When InKS4Y2 in C2/m, No. 12 is calculated with HSEsol, the theoretical bandgap is 2.2 eV.